DFT results

When BaSrTi2O6(110) [perovskite (100)]/CaS(100) is calculated with r2SCAN+rVV10 with HSE06 band edges, the valence-band offset (film minus the substrate) is -1.72 eV and the conduction-band offset (film minus the substrate) is -1.81 eV. When tetragonal PbTiO3(210)/Ba3TiS5(001) is calculated with r2SCAN+rVV10 with HSE06 band edges, the valence-band offset (film minus the substrate) is -1.20 eV and the conduction-band offset (film minus the substrate) is -0.55 eV. When F-43m ZnS(110) on Pmmm KAuO2(011) is calculated with r2SCAN+rVV10 with HSE06 band edges, the valence-band offset (film minus the substrate) is 0.16 eV and the conduction-band offset (film minus the substrate) is 0.67 eV. We ran r2SCAN+rVV10 with HSE06 band edges on cubic CdS(100)/PtGeSe(010) and found that its valence-band offset (film minus the substrate) is -0.92 eV and its conduction-band offset (film minus the substrate) is 0.29 eV. We ran r2SCAN+rVV10 with HSE06 band edges on BeO(10-10)/GdAlO3(110) (remark: 4f levels left out) and found that its valence-band offset (film minus the substrate) is 0.56 eV and its conduction-band offset (film minus the substrate) is 3.32 eV. When FeAs2(010)/cubic LaAlO3(110) is calculated with r2SCAN+rVV10 with HSE06 band edges, the valence-band offset (film minus the substrate) is 2.01 eV and the conduction-band offset (film minus the substrate) is -1.53 eV. When BP(110)/TiO2(101) (I4_1/amd) is calculated with r2SCAN+rVV10 with HSE06 band edges, the valence-band offset (film minus the substrate) is 2.73 eV and the conduction-band offset (film minus the substrate) is 1.08 eV. We ran r2SCAN+rVV10 with HSE06 band edges on P-1 CaGe2O5(100) on Cm ScAl3N4(010) [wurtzite (11-20)] and found that its valence-band offset (film minus the substrate) is -2.00 eV and its conduction-band offset (film minus the substrate) is -2.37 eV. We ran r2SCAN+rVV10 with dielectric-dependent hybrid r2SCAN band edges on ZnGeAs2(101)/MgSiAs2(101), lattice match 2 (remark: not checked against measurements) and found that its valence-band offset (film minus the substrate) is 0.76 eV and its conduction-band offset (film minus the substrate) is -0.24 eV. When Bi2SiO5(110)/La2TiO5(001) is calculated with r2SCAN+rVV10 with HSE06 band edges, the valence-band offset (film minus the substrate) is 0.74 eV. When I41/a NbO2(100) on R3m ZrCl2(0001) is calculated with r2SCAN+rVV10 with HSE06 band edges, the valence-band offset (film minus the substrate) is -0.57 eV and the conduction-band offset (film minus the substrate) is -0.42 eV. We ran r2SCAN+rVV10 with HSE06 band edges on I-42d AgAlSe2(101) on F-43m ZnS(100) and found that its valence-band offset (film minus the substrate) is 0.89 eV and its conduction-band offset (film minus the substrate) is -0.20 eV. When InAs(110)/rhombohedral CuAlO2(01-12) is calculated with r2SCAN+rVV10 with HSE06 band edges, the valence-band offset (film minus the substrate) is 1.12 eV and the conduction-band offset (film minus the substrate) is -2.09 eV. We ran r2SCAN+rVV10 with HSE06 band edges on 4H SiC(10-10)/Ca3SnO(100) and found that its valence-band offset (film minus the substrate) is -2.33 eV and its conduction-band offset (film minus the substrate) is 0.57 eV. When I-42d MgGeP2(110) on P-4m2 Si3Ge(112) [diamond structure (110)] is calculated with DFT-HSE06 (remark: not checked against measurements), the valence-band offset (film minus the substrate) is -0.97 eV and the conduction-band offset (film minus the substrate) is 0.27 eV. We ran r2SCAN+rVV10 with HSE06 band edges on PbF2(111)/ZrS2(0001) and found that its valence-band offset (film minus the substrate) is -0.25 eV.